Computed values

NH3 adsorbed on C6H6-precovered Mo(110) with 1.7 C6H6 per nm² (simulation cell of 1.75 nm² in the surface plane) was studied in optB88-vdW//rev-vdW-DF2 (remark: the same calculation in rev-vdW-DF2 missed its lab check on clean surfaces; the clean surface's cell may differ in width), where its change in adsorption energy from the clean surface (positive if weaker) equals 0.26 eV.